Calculated properties

We ran r2SCAN+rVV10 on a neutral Zr monovacancy (site 3 of 3) in ordered Hf0.25Zr0.75O2 (Cm) (36-atom cell) and found that its total spin moment m_s of the cell is 2 μ_B and its maximum site-projected spin moment is 0.623 μ_B.